First-principles data

At the r2SCAN level, a (1 0 0)-oriented tetragonal ScSbO₄ surface (I4̄m2) shows an ionization energy of 6.96 eV.
At the r2SCAN level, a (0 1 0)-oriented orthorhombic Ta₂Ba₂O₇ surface (Cmcm) shows an ionization energy of 7.08 eV.
According to r2SCAN, a (1 1 0)-oriented tetragonal HfPbO₃ surface (I4/m) has an ionization energy of 5.32 eV.
At the r2SCAN level, a (0 0 1)-oriented tetragonal LuO₄N surface (I4̄) shows an ionization energy of 7.00 eV.
At the r2SCAN+rVV10 level, a (112̄0)-oriented NiAs-type BeSe surface shows an ionization energy of 5.83 eV.
At the r2SCAN+U level, a (0001)-oriented ilmenite-type MnNiO₃ surface (R3̄) shows an ionization energy of 5.78 eV.
At the r2SCAN level, a (101̄4)-oriented rhombohedral CoBO₃ surface (R3̄c) (no spin) shows an ionization energy of 6.97 eV.
At the r2SCAN level, a (0 1 0)-oriented monoclinic WMnSr₂O₆ surface (P2₁/c) shows an ionization energy of 4.41 eV.
According to r2SCAN+rVV10, a (1 1 0)-oriented orthorhombic AlZnNOF₆ surface (Imma) has an ionization energy of 8.30 eV.
At the r2SCAN level, the (11-1) surface of Cs3GaOS2 (P21/c) shows an ionization energy of 3.46 eV.
At the r2SCAN level, a (0 0 1)-oriented monoclinic ordered Mg₀.₅Zn₀.₅Cl₂ surface (P2/m) shows an ionization energy of 8.28 eV.
According to r2SCAN, a (1 1 1)-oriented cubic AlLiRb₂F₆ surface (Fm3̄m) has an ionization energy of 6.87 eV.
At the r2SCAN+rVV10 level, a (0 1 0)-oriented monoclinic InHg₂Ag₂AsSe₆ surface (Cm) shows an ionization energy of 5.52 eV.
According to r2SCAN, the (10-10) surface of Al3Si9O3N13 (P63/m) has an ionization energy of 6.14 eV.
At the r2SCAN+rVV10 level, a (1 1 6)-oriented tetragonal Be₂SiAs₂Te surface (I4̄m2) shows an ionization energy of 5.44 eV.
At the r2SCAN level, a (1 0 1)-oriented monoclinic Pb₂GeTa₄O₁₃ surface (P2₁) shows an ionization energy of 6.14 eV.